Simulation summary

HSE06 with spin–orbit coupling gives Cd2As3I (space group C2/c) a thermoelectric power of the undoped crystal at 900 K with density-of-states scattering of -766 μV/K.
r2SCAN+U gives RbFeCl3 (space group C2/c) a vibrational free energy at 50 K of 23 meV/atom, a vibrational free energy at 100 K of 16 meV/atom, a vibrational free energy at 200 K of -10 meV/atom, a vibrational free energy at 298 K of -48 meV/atom, a vibrational free energy at 600 K of -207 meV/atom and a vibrational free energy at 1000 K of -479 meV/atom.